Calculated properties

SrPt2Zn2 in I4/mmm was studied in r2SCAN meta-GGA, where its electrons per atom (filled shells, Pt 5d) equals 9.4, its band centre from the Fermi level (filled shells, Pt 5d) equals -3.14 eV, its electrons per atom (filled shells, Zn 3d) equals 10 and its band centre from the Fermi level (filled shells, Zn 3d) equals -7.29 eV.
Within r2SCAN meta-GGA, Pt3GeBi2 in Cmcm is found to have a states at the Fermi level of 0.37 per eV per atom.